First-principles data

Calculations on a neutral vacant silicon site (Va_Si) in danburite (B2CaO8Si2) (Si-rich conditions) with r2SCAN yield an energy of formation of 13.47 eV.
Calculations on a neutral vacant iridium site (Va_Ir) in Ba2IrO6Sr (space group C2/m) (Ir-rich conditions) with r2SCAN yield an energy of formation of 8.87 eV.
Calculations on a neutral Cu vacancy in Heusler ScCu2Ga (space group Fm-3m) (Cu-rich) with r2SCAN yield an energy of formation of 0.19 eV.
Calculations on a neutral vacant sulfur site (Va_S) in Au2BaS2 (space group I41/amd) (S-rich conditions) with r²SCAN+rVV10 yield an energy of formation of 2.32 eV.
Calculations on a neutral Se vacancy in Bi2Se (space group P-3m1) (site 2c at 0 0 0.36, Se-rich) with r²SCAN+rVV10 yield an energy of formation of 0.80 eV.
Calculations on a neutral vacant oxygen site (Va_O) in strontium nitrate (space group Pa-3) (O-rich conditions) with r2SCAN yield an energy of formation of 1.40 eV.
With r2SCAN, we obtain for a neutral vacant zinc site (Va_Zn) in MgSSeZn (space group R3m) (Zn-rich conditions) an energy of formation of 4.27 eV.
With r²SCAN+rVV10, we obtain for a neutral vacant nitrogen site (Va_N) in C12H8CdN8S2 (space group P-1) (Wyckoff position 2i (0.19, 0.25, 0.61), N-rich limit) an energy of formation of 2.33 eV.
With r2SCAN, we obtain for a neutral vacant oxygen site (Va_O) in β-barium tetraborate (under oxygen-rich conditions, 8d position at fractional coordinates 0.11, 0.61, 0.87) an energy of formation of 6.41 eV.
Calculations on a neutral vacant fluorine site (Va_F) in lithium hexafluororhodate(IV) (space group P42/mnm) (under F-rich conditions, 8j site with fractional coordinates 0.3, 0.3, 0.34) with r2SCAN yield an energy of formation of 3.13 eV.
With r²SCAN+U, we obtain for a neutral vacant phosphorus site (Va_P) in NiO7P2Sr (space group P21/c) (4e site (0.33, 0.2, 0.02), under P-rich conditions) an energy of formation of 11.81 eV.
Calculations on a neutral vacant aluminum site (Va_Al) in ordered Ga0.875Al0.125As (space group F-43m) (Al-rich conditions) with r2SCAN yield an energy of formation of 4.16 eV.